Calculated properties

Crystal, Space group, System, Method, E_vac − E_CBM [eV], measured
PbCdTe2, R-3m, "(11-20) surface, 8.8 Å film", DFT (PBEsol), 4.24, -
ZnSnO3, C2/m, "(001) surface, 6.0 Å film", DFT (PBE), 5.74, -
GaAlP2, P-4m2, "(100) surface, 5.8 Å film", DFT (PBEsol), 5.07, -
In3P2Sb(010) slab, Imm2, 12.9 Å thick, hybrid DFT (HSE06), 3.84, -
HgCd2Mg2S5(11-20) slab, R3m, 6.1 Å thick, DFT (PBEsol), 3.97, -
SbPO4, P21/m, "isolated sheet, N = 2 layers", PBE+D3(BJ), 2.43, -
Sn2TiS6, C2/m, "isolated sheet, N = 2 layers", DFT (PBEsol), 5.94, -
SnZrS4, P2/m, "isolated sheet, 1 ML", rev-vdW-DF2, 6.55, -
AlGa2N3(010) slab, Imm2, 14.2 Å thick, PBE+D3(BJ), 3.68, -
monoclinic HfO2, P21/c, "(001) surface, 7.8 Å film", DFT (PBE), 3.05, HfO2 (phase not stated): electron affinity = 2.5 eV
GaSe, -, isolated sheet, DFT (PBE), 3.78, -
Pb2SSe, R-3m, "(11-20) surface, 4.2 Å film", DFT (r2SCAN), 3.03, -
cubic SrF2, Fm-3m, "(111) surface, 10.1 Å film", DFT (PBE), 1.39, -
2H-ZnSe(10-10) slab, -, 10.5 Å thick, DFT (PBE), 4.04, "ZnSe (cubic, F-43m): electron affinity = 4.09 eV"
BiRb3(0001) slab, P63/mmc, 11.6 Å thick, optB86b-vdW, 2.35, -
TiHfMgO5(100) slab, C2/m, 10.0 Å thick, HSEsol, 4.29, -